First-principles data

At the r2SCAN with spin–orbit coupling level, CuVTe₂ (P2₁/m, monoclinic) shows an orbital moments (spins along [1 0 0.17], V) of -0.012 μB.
According to r2SCAN with spin–orbit coupling, Fe₂Ni (C2/m, monoclinic) has an orbital moments (spins along [0.46 0 1], Ni) of 0.071 μB and an orbital moments (spins along [1 0 −0.84], Ni) of 0.057 μB.
At the r2SCAN with spin–orbit coupling level, Sc₃Co₈In (P3m1, trigonal) shows an orbital moments (spins along c, In) of 0.003 μB and an orbital moments (spins along a, In) of 0.004 μB.
According to r2SCAN with spin–orbit coupling, Hf₄CoPd (P4/mcc, tetragonal) has an orbital moments (spins along c, Co) of 0.038 μB and an orbital moments (spins along a, Co) of 0.025 μB.
At the r2SCAN with spin–orbit coupling level, MnPd8Al2 (Immm) shows an orbital moments (spins along a, Mn) of 0.016 μB and an orbital moments (spins along b, Mn) of 0.016 μB.
According to r2SCAN with spin–orbit coupling, MnFe₂Rh₉ (P4/mmm, tetragonal) has an orbital moments (spins along c, Mn) of 0.021 μB, an orbital moments (spins along c, Fe) of 0.060 μB, an orbital moments (spins along a, Mn) of 0.024 μB and an orbital moments (spins along a, Fe) of 0.061 μB.
At the r2SCAN with spin–orbit coupling level, TaFe₂Rh (P4/mmm, tetragonal) shows an orbital moments (spins along c, Fe) of 0.065 μB and an orbital moments (spins along a, Rh) of 0.015 μB.
At the r2SCAN with spin–orbit coupling level, CrAl₃ (I4/mmm, tetragonal) shows an orbital moments (spins along c, Cr) of -0.007 μB and an orbital moments (spins along a, Cr) of -0.006 μB.